Computed values

DFT-r2SCAN gives Am1 Ba1 Cu3 O6 Sr1 (space group P4mm, no. 99) a net magnetization of 0.0 μB per atom. DFT-r2SCAN gives Al5 Fe5 Y2 (space group Pmmm, no. 47) a net magnetization of 0.0 μB per atom. r²SCAN+rVV10 predicts that Br8 Pb1 Tc1 Tl2 (space group P2/m, no. 10) has a net magnetization of 0.0 μB per atom. DFT-r2SCAN gives WFe14Si (space group Cmmm) a net magnetization of 2.1 μB per atom. DFT-r2SCAN gives C2 Cs2 Eu1 O6 (space group R-3m, no. 166) a net magnetization of 0.6 μB per atom. DFT-r2SCAN predicts that Ir2 K3 O6 (space group R-3, no. 148) has a net magnetization of 0.0 μB per atom. r²SCAN+U predicts that O13 P3 V3 Zn1 (space group P2_1, no. 4) has a net magnetization of 0.3 μB per atom. DFT-r2SCAN gives Fe3 Si2 W1 (space group P4/mmm, no. 123) a net magnetization of 0.0 μB per atom. r²SCAN+U gives Bi1 Mn7 O12 (space group C2/m, no. 12) a net magnetization of 1.4 μB per atom. r²SCAN+U predicts that Ba4MnSb3O12 (space group Im-3m) has a net magnetization of 0.0 μB per atom. DFT-r2SCAN gives Ge2 Hf2 Mn1 (space group C2/m, no. 12) a net magnetization of 0.0 μB per atom. DFT-r2SCAN predicts that Ni3VTe4 (space group P-43m) has a net magnetization of 0.3 μB per atom. r²SCAN+U+rVV10 predicts that Br3 Cs1 V1 (space group P6_3/mmc, no. 194) has a net magnetization of 0.0 μB per atom. r²SCAN+rVV10 predicts that YbS2Cl2 (space group P-1) has a net magnetization of 0.1 μB per atom. DFT-r2SCAN gives In2 Sc9 Zr1 (space group P4/mmm, no. 123) a net magnetization of 0.0 μB per atom. DFT-r2SCAN gives Ir2 Mn1 Zr1 (space group P4/mmm, no. 123) a net magnetization of 0.0 μB per atom.